We ran PET-OMat-S (machine-learned potential) on ScAgS2 (P-421m, no. 113) and found that its formation energy per atom is -1.19 eV/atom.
We ran PBEsol on BaMgBiF (P4/nmm, no. 129) ((001)-plane biaxial strain: -2%) and found that its strain energy is 4.507 meV atom⁻¹ and its average in-plane stress (tensile positive) is -1.419 GPa.
We ran MACE-MPA-0 (machine-learned potential) on CrCuTe4 (P2/m, no. 10) (+3% biaxial (100) strain at constant perpendicular cell length) and found that its strain energy is 11.15 meV atom⁻¹ and its average in-plane stress (tensile positive) is 2.095 GPa.
We ran r2SCAN on GaBiS4 (Cmmm, no. 65) and found that its formation energy per atom is -0.08 eV/atom.